Calculated properties

Within LAK, cubic perovskite PbZrO$_3$ (started as Pmmm) (remark: doubtful: it includes the strain energy of another functional's geometry) is found to have an energy relative to the Pm-3m structure of -0.03 meV/atom.
YAlO3 (R-3c) was studied in DFT-PBEsol, where its energy relative to the Pm-3m structure equals -101.3 meV/atom.